When an interstitial molybdenum atom (Mo_i) in B2 Nb1 in P6/mmm is calculated with RPBE on r2SCAN geometries (remark: not checked against measurements; it pushes an atom of B off its site), the solution energy of Mo relative to bulk Mo is 9.31 eV.
We ran r2SCAN molecular dynamics on the recoil ejection of SiO2 from the surface of Si0.5Ge0.5(100)-(2×1), with one H on each dimer atom, then modified (added O: 1.6 per nm²) (kick along the outward normal to the group SiO2 as a whole with ligands that it shared with its neighbours, which has 1 Si-Si, 1 Si-Ge and 2 O-Si bonds to the surface and whose Si lies 2.70 Å below the highest atom, 1.22 nm² cell at 0 K, one trajectory after a recoil of 13.35 eV, the departing fragment being the kicked atoms with any ligands that hung on them, less any that have broken away) and found that its maximum backward pull on the departing fragment is 6.89 eV/Å and its rise of the leaving fragment at the point of greatest force pulling it back is 0.69 Å.
We ran transition-state theory on r2SCAN+rVV10 with PBEsol's prefactor on one adsorbed Sn atom on an Pd(100) substrate (remark: this method missed its lab check on barriers; the slab's magnetism may be an artefact) and found that its rate constant k_hop(25 °C) per path, easiest direction is 0.00084 s⁻¹, its rate constant k_hop(100 °C) per path, easiest direction is 1.1 s⁻¹, its rate constant k_hop(250 °C) per path, easiest direction is 4100 s⁻¹ and its rate constant k_hop(400 °C) per path, easiest direction is 390000 s⁻¹.
When the reaction MoCp(CO)2(NO)* → MoCp(CO)2* + NO* on Mo(110) precovered with 9.1 CO per nm² (1.75 nm² cell) is calculated with RPBE//rev-vdW-DF2 (remark: the barrier may be too high, as the path starts above the reactants' lowest state; the saddle has no imaginary mode on a rigid slab; a lower path, on which other bonds change too, may exist; any barrier to entering the layer is left out), the ETS relative to the gas-phase reactant is 0.49 eV.
When a Si atom (bonded to 1 H at 1.47 Å, 2 Si at 2.34 to 2.35 Å and 1 Ge at 2.39 Å; bonded to the added H; 4.6 Å into the Si0.75Ge0.25 from the Si0.75Ge0.25/SiO2 interface at the channel's upper face) at a Si vacancy with added 3 H (charge -1; 3.2 Å into the Si0.75Ge0.25 from the Si0.75Ge0.25/SiO2 interface at the channel's upper face) in a stack of HfO2/SiO2 on Si0.75Ge0.25(001) strained to Si is calculated with HSE06 ΔSCF (remark: atoms' shifts narrowly missed their lab check; one small model of the interface; the alloy is an ordered stand-in; the frozen core made Si's shifts 12% too large in test molecules), the Si 2p core-level shift relative to the mean binding energy inside defect-free Si0.75Ge0.25 is -0.34 eV.
When neutral Si–O bond hydrolysis in Si(OSiH3)F2–OSiH3 (SiO2 cluster model) in water (2 further explicit waters, in pure water, associative path) is calculated with ωB97M-V/SMD//B3LYP-D4 (remark: this method missed its lab check), the G_rel of the reactant complex (RC) at 25 °C, with the infinitely separated reactants set to zero is 26.9 kJ mol⁻¹, the relative Gibbs energy of TS1 (Si-O formation, 25 °C, separated reactants taken as zero) is 40.6 kJ mol⁻¹, the G(first intermediate, adduct) − G(separated reactants) at 25 °C is 24.2 kJ mol⁻¹, the relative free energy of the second transition structure (H transfer) at 25 °C, with the sum of the isolated reactants set to zero is 59.1 kJ mol⁻¹, the G(INT2, adduct) − G(separated reactants) at 25 °C is 38.2 kJ mol⁻¹ and the Gibbs free energy of the third intermediate (adduct) relative to the separated reactants at 25 °C is 45.8 kJ mol⁻¹.
When a Co atom (bonded to 7 C) of intact adsorbed CoCp(CO)2 on hydroxyl-covered monoclinic ZrO2(-111) with a bridging OH density of 4.5 × 10¹⁴ cm⁻² (coverage 0.75 per nm²) is calculated with r2SCAN ΔSCF on r2SCAN+rVV10 geometries (remark: not checked against measurements; less sure for a transition metal in a compound), the ΔEB(Co 2p3/2) w.r.t. Co bonded to 7 C in gas-phase CpCo(CO)2 is -0.31 eV, the initial-state part of the Co 2p3/2 shift (relative to Co bonded to 7 C in gaseous CoCp(CO)2) is 0.84 eV and the final-state (screening) part of the Co 2p3/2 shift (relative to Co bonded to 7 C in gaseous CoCp(CO)2) is -1.15 eV.
When Ga–N bond cleavage in Ga(NH2)2(NH3)-NHGa(NH2)2(NH3) (a cluster model of GaN) by HF2⁻ in aqueous solution (3 further explicit waters, etchant at 1 mol/L, a path on which the metal first binds the new group) is calculated with ωB97M-V/C-PCM//B3LYP-D4 (remark: this method missed its lab check; the change with temperature is unreliable; the metal has fewer neighbors than in many solids, so may react far more easily than its film; the metal may hold too few waters; ωB97M-V's barriers on metals are below measured ones; forms with a further bridge, which can be much lower, were left out), the log10(k_Eyring/s⁻¹) per bond at 80 °C with 1 mol/L etchant is 5.2.
When the arsenic-iron pair (AsN–FeGa) in wurtzite GaN (charge -1, spin 2, about C1 symmetry, nucleus: Fe with 3 N at 1.98 to 2.08 Å and 1 As at 2.31 Å, part of the defect and with the most spin) is calculated with DD-PBE0 on HSE06 geometries, the net spin within the atom's Voronoi cell is 3.480 electrons.
We ran transition-state theory on r2SCAN+rVV10 on an adsorbed Fe monomer at a type-B step (triangular microfacet) on Ir(111) (remark: this method missed its lab check on barriers) and found that its terrace site-to-site jump frequency per path at 25 °C is 1.2e+08 s⁻¹, its terrace site-to-site jump frequency per path at 100 °C is 9.1e+08 s⁻¹, its terrace site-to-site jump frequency per path at 250 °C is 9.3e+09 s⁻¹ and its terrace site-to-site jump frequency per path at 400 °C is 3.4e+10 s⁻¹.
We ran DD-r2SCAN on Mg on Hf's site next to a vacancy of O in monoclinic HfO2 in P21/c (on the O site with 4 Hf neighbours at a mean 2.20 Å, net spin 1 μB at charge -1 and 0 μB at charge -2, in a metastable form at charge -1) (remark: the host also self-traps holes; such values missed their lab check) and found that its vertical PL energy, valence band hole captured by the defect at q = -2 is 3.80 eV and its vertical photoionisation energy for hole release from charge state -1 is 5.85 eV.
When an O atom (bonded to 2 In and 1 Ga at 1.87 to 2.10 Å) in a-In–Ga–Zn–O with cation ratio In:Ga:Zn = 4:1:1 (defect-free, quenched sample 6) is calculated with LAK on r2SCAN geometries (remark: such values missed their lab check; a learned potential made the glass), the NQCC C_Q for ¹⁷O is 4.23 MHz.
When the rupture of the Si–N linkage of Si(NH2)2(OH)–NHSiH3 (a molecular model of silicon nitride) on reaction with the F⁻ ion in water (2 further explicit waters, etchant at 1 mol/L, associative path) is calculated with r2SCAN-D4/SMD//B3LYP-D4 (remark: this method missed its lab check; the change with temperature is unreliable; ωB97M-V's Si-N barriers are far below those from measured etch rates), the log10(k_Eyring/s⁻¹) per bond at 80 °C with 1 mol/L etchant is 3.6.
We ran PBEsol on the band of the O-H stretch of weakly hydrogen-bonded OH bonded to Si (the lower in wavenumber of 2 such; 2 modes per cell) at the reacting site before the step Mo(CO)6 → Mo(CO)5* + CO on hydroxylated (101) face of α-cristobalite SiO2 with 4.9 OH nm⁻² present as single silanols (1.6 nm² cell) and found that its mean length of the bonds involved in the stretch is 0.985 Å.
We ran LAK ΔSCF on r2SCAN geometries on a Ga atom (neighbours O at 1.88, 1.92 and 1.95 Å; H at 1.51 Å; nearest metal Ga at 3.05 Å; 1.51 Å from the defect) at an O vacancy holding one H (charge -1; as H on metal; the missing O was bonded to 2 In and 2 Ga; nearest metals In at 1.6 Å, In at 2.1 Å, Ga at 2.2 Å, Ga at 2.3 Å and Zn at 3.4 Å) in a-In–Ga–Zn–O with cation ratio In:Ga:Zn = 2:3:1 (remark: not checked against measurements; a learned potential made the glass; metals trap two of the electrons, and in HSE06 such forms are almost never as stable as charge +1; without the cell's charged background, about 0.2 eV higher per unit of positive charge) and found that its Ga 2p binding energy relative to the average for gallium in the defect-free film is 0.11 eV.
We ran r2SCAN+rVV10 on a SnSSe (Se-Sn-S from the bottom) on SnSe2 bilayer in AbC AbC stacking (sites lettered from the bottom, anions in capitals, strained to a common lattice) (remark: not checked against measurements) and found that its top of the valence band at 0.24 of the distance from Γ to M referred to the vacuum level above is -6.529 eV, its wavefunction weight on layer 1 from the bottom at the valence band edge Ev is 96 %, its wavefunction weight on layer 2 from the bottom at the valence band edge Ev is 4 %, its conduction band minimum at M relative to the top vacuum level is -5.513 eV, its layer 1 character of the conduction-band minimum (bottom layer = 1) is 60 % and its layer 2 character of the conduction-band minimum (bottom layer = 1) is 40 %.